Compound	Symmetry	Theory	Remark	Electron effective mass [m₀]
orthorhombic GaAgSe2	Ibam	v2-sregTM	doubtful	0.19